First-principles data

compound	symmetry	method	remark	mixing energy relative to Au8Ga2Sb and Ag8Ga2Sb in the C2/m structure [meV per atom]
Ag4Au4Ga2Sb	C2/m	DFT-PBEsol	doubtful: the cell and its end members may not have kept one structure	-31.70